Computed values

- antiperovskite Co3PdN, neutral Pd-site vacancy (V_Pd), 40-atom cell, from the pure elements: mBEEF (remark: doubtful: it includes the strain energy of another functional's geometry) formation energy 1.16 eV
- SrRhGeSi2 (space group I4mm), neutral Ge-site vacancy (V_Ge), 25-atom cell, from the pure elements: r2SCAN formation energy 1.51 eV